First-principles data

* WCdLuLiO6 (R3, rhombohedral): r2SCAN meta-GGA volume 12.2 Å³ per atom